DFT results

Task: estimate the ωB97X-D3(BJ) result for the transition state of the gas-phase reaction CoCp2 + Si(OH)4 → Co(OSi(OH)3)Cp + CpH (doublet path; second reactant: a molecular model of a silanol, in a model with no Si-H; surface modeled: silica).
Answer: length of the forming H–C bond 1.33 Å and MBO(H···C) for the bond being formed 0.53

Task: estimate the ωB97X-D3(BJ) result for the product complex of the gas-phase silylation Rh(CH2CHCHCH2)Cp + SiH4 → Rh(CH2CHCHCH2)(SiH3) + CpH (multiplicity: singlet).
Answer: distance between the H and C atoms that become bonded in the reaction 1.10 Å and hydrogen-carbon bond order from Mayer analysis for the bond that the reaction forms 0.95